Computed values

1. Al₄N₂AsP (space group Cc): HSE06 theoretical energy band gap 0.48 eV